Computed values

Calculations on GeSi2N4 in Imma (-2.4% biaxial strain in the (001) plane, other dimensions held) with PBE yield a mean in-plane stress, positive in tension of -17.07 GPa.
Calculations on AlCHfSi in #160 with PET-OMat-S (machine-learned potential) yield an elastic constant C44 of 21.71 GPa, a Poisson's ratio (Hill average) of 0.344, a longitudinal speed of sound in a polycrystal of 5.440 km/s, a transverse speed of sound in a polycrystal of 2.651 km/s and an elastic Debye temperature of 363.7 K.
With HSE06@PBE, we obtain for an ultrathin sheet of InSe an electron affinity of 4.29 eV.
With r²SCAN+rVV10, we obtain for BiC₂V in #186 (remark: doubtful: the gap is so narrow that the bands may be crossed or inverted) a theoretical smallest direct gap of 0.514 eV.
Calculations on ordered Cs₀.₅Rb₀.₅AlBr₀.₅Cl₂.₅ in #44 with PBEsol (remark: doubtful) yield a mean electron mass of 0.37 electron masses.
With PBE, we obtain for GdLaO₆V₂ in #123 (remark: not the ground state) a lattice constant a of 3.875 Å, a lattice constant c of 7.731 Å, a density of 7.069 g/cm³ and a mean distance to the nearest neighbour of 2.090 Å.
With PBEsol, we obtain for C₃Mo₂N₄Ti₅ in #44 (remark: doubtful: the average over energy may be far from the value at the Fermi level itself, and can even change the other way) a density of states within about 0.4 eV of the Fermi level of 0.409 states/eV per atom.
With SevenNet-l3i5+D3(BJ) (machine-learned potential), we obtain for Cd2AsI in R3m an elastic constant C11 of 52.78 GPa, an elastic constant C12 of 34.33 GPa, an elastic constant C13 of 16.47 GPa, an elastic constant C33 of 34.28 GPa and an elastic constant C44 of -0.38 GPa.